Computed values

r2SCAN+rVV10 predicts that orthorhombic Ge2O3 [Pnma] has a harmonic mean of the directional hole effective masses of 1.317 m₀.

r2SCAN+SOC gives tetragonal Pb2RuTaO6 [P4/mmm] (at 15 GPa) a DOS within ~0.2 eV of EF of 0.204 states/eV per atom, a maximum atom-resolved spin moment of 0.774 μB and a magnitude of the largest atomic orbital magnetic moment of 0.021 μB.

PBEsol predicts that tetragonal Cs2NiF4 [I4/mmm] has a magnetic moment of 0.0 μB per atom.

PBEsol gives MgHf3Ir2NiIn2 [Amm2] a ΔEf of -0.5 eV/atom.

PBEsol gives trigonal LaAuZnBi2 [P3m1] (remark: doubtful: the average over energy may be far from the value at the Fermi level itself, and can even change the other way) a DOS within ~0.2 eV of EF of 0.068 states/eV per atom.

rVV10 predicts that monoclinic C6Br6 [P2_1/c] has a shear modulus (VRH average) of 7.94 GPa, a Young's modulus (Voigt–Reuss–Hill average) of 20.59 GPa and a Poisson's ratio from the Hill-averaged bulk and shear moduli of 0.297.

PBEsol gives tetragonal CrPt9Ag2 [P4/mmm] (spins alternating (100) planes) a volume per atom of 15 Å³ per atom.

r2SCAN+D3(BJ) gives C8H6ClN [P-1] (remark: doubtful) a CBM effective mass of 3.38 m₀.

M11 predicts that β-silver bismuth diselenide (at 6 GPa) has a strong-absorption edge at α = 10 × 10⁴ cm⁻¹ of 5.711 eV, a spectral reflectance at 589 nm of 27.14 %, a real part of the complex refractive index at 589 nm of 3.175, a k at 589 nm of 0.000, a real part of the complex refractive index at 193 nm of 6.593 and a k at 193 nm of 3.138.

PBEsol gives orthorhombic Pb2CdSnTe4 [Imma] (Imma order with 46% unlike pairs) (remark: doubtful) a DOS within ~0.4 eV of EF of 0.175 states/eV per atom.

MS2 gives monoclinic PdTeBr [C2/m] (remark: doubtful) a harmonic mean of the directional hole effective masses of 1.159 m₀.

HSE06+D3 predicts that C20H16Br2 [P-1] (+1.5% biaxial strain in the (001) plane) has a theoretical direct band gap of 4.394 eV, a strain energy of -0.035 meV per atom and an average in-plane stress (tensile positive) of 0.214 GPa.

r2SCAN gives trigonal InGa2Al3As6 [P3m1] a crystal density of 4.577 g/cm3, an average nearest-neighbor distance of 2.473 Å, a unit-cell edge length a of 4.049 Å, a c of 20.05 Å and an As-site bond length averaged over the 4 nearest neighbours of 2.490 Å.

SOGGA predicts that HgCd3S3Te [R3m] has an incompressibility of 56 GPa.

PBEsol predicts that monoclinic Fe2Pt3Pd2 [C2/m] has a volume per atom of 14 Å³ per atom.

OFR2 gives cubic Y3Tl [Pm-3m] (-1.5% biaxial strain in the (111) plane) a volume per atom of 27 Å³ per atom.

vdW-DF-cx predicts that tetragonal HfFePd6 [P4/mmm] (-2.4% biaxial strain in the (001) plane) has a magnetic moment of 0.5 μB per atom.

PET-OMAD-S (machine-learned potential) gives rhombohedral GaAl4P4As [R3m] a softest optical mode frequency at q = 0 (negative if unstable) of 52.91 1/cm.

r2SCAN predicts that trigonal GeSb4STe6 [P-3m1] (remark: doubtful: it includes the strain energy of another functional's geometry) has a ΔEf of -0.1 eV/atom.

BEEF-vdW predicts that triclinic RuIrNi3Al5 [P-1] (P-1 order with 33% unlike pairs) (remark: doubtful: it includes the strain energy of another functional's geometry) has a total-energy difference E − E(ordered Cm) of 1.194 meV per atom.

PBEsol gives monoclinic Al5NAs2Sb2 [Cm] a DOS within ~0.2 eV of EF of 0.091 states/eV per atom.

HISS gives monoclinic C4H7I2NS2 [Cc] a theoretical direct band gap of 3.654 eV and a harmonic mean of the directional hole effective masses of 3.463 m₀.

rev-vdW-DF2 predicts that rhombohedral Sb3AsS3 [R-3m] has a volume per atom of 25 Å³ per atom.

HSE06 gives body-centered cubic columbium a DOS within ~0.2 eV of EF of 1.246 states/eV per atom and a Fermi-surface average of vF of 6.732 10⁵ m/s.

HSE06 gives Zr4GaSi [I422] (at 3 GPa) a theoretical E_gap of 0.0 eV.

v2-sregTM gives Sr2Sc2O5 [P4/mmm] a strong-absorption edge at α = 10 × 10⁴ cm⁻¹ of 4.304 eV, a spectral reflectance at 589 nm of 13.30 %, a real part of the complex refractive index at 589 nm of 2.148, a k at 589 nm of 0.000, a real part of the complex refractive index at 193 nm of 2.274 and a k at 193 nm of 1.475.

PBEsol predicts that ilmenite-type ZnSiO3 [R-3] has a harmonic mean of the directional hole effective masses of 2.213 m₀.

MACE-MPA-0 (machine-learned potential) predicts that orthorhombic KLaHf2O6 [Amm2] (started as Amm2) has a volume per atom of 14 Å³ per atom.

evGW0@PBEsol predicts that Ag4In4Se5S3 [P1] has a theoretical E_gap of 0.9 eV.

HSE06 predicts that a two-dimensional crystal of InB3N2P2 (remark: doubtful) has a VBM depth below vacuum of 5.4 eV.

PET-OMat-S (machine-learned potential) gives Cu3Bi [Pmmn] an incompressibility of 87 GPa.

PBEsol gives scheelite-type barium tungsten oxide (-1.2% uniaxial strain along [001]) a volume per atom of 16 Å³ per atom.